1. cubic InPdTiMg [F-43m]: PET-MAD-S 1.6 (machine-learned potential) lowest optical phonon at the zone centre (negative if imaginary) 42.78 cm⁻¹
2. orthorhombic ordered Hg0.5Zn0.5Se [Pmc21], in the HgCdSe2 lattice: r2SCAN lowest optical phonon at the zone centre (negative if imaginary) 24.96 cm⁻¹
3. tetragonal Nb2W2Ta [I4/mmm]: MACE-MPA-0 (machine-learned potential) lowest optical phonon at the zone centre (negative if imaginary) 86.20 cm⁻¹
4. 1T-titanium disulfide, shear strain of +2.4% between the [1-100] and [11-20] directions: rVV10 lowest optical phonon at the zone centre (negative if imaginary) 104.5 cm⁻¹
5. tetragonal HfGeS4 [I41/a]: PBEsol lowest optical phonon at the zone centre (negative if imaginary) 82.75 cm⁻¹
6. CoNi3Al2 [P2/m]: r2SCAN (remark: doubtful) lowest optical phonon at the zone centre (negative if imaginary) 112.5 cm⁻¹
7. hexagonal Ag2Rb2SeTe [P-6m2], (10-10) plane strained biaxially by -3%: LDA lowest optical phonon at the zone centre (negative if imaginary) 44.47 cm⁻¹
8. orthorhombic SnGa2Sr3Si [Imm2]: PET-OMAD-S (machine-learned potential) lowest optical phonon at the zone centre (negative if imaginary) 48.08 cm⁻¹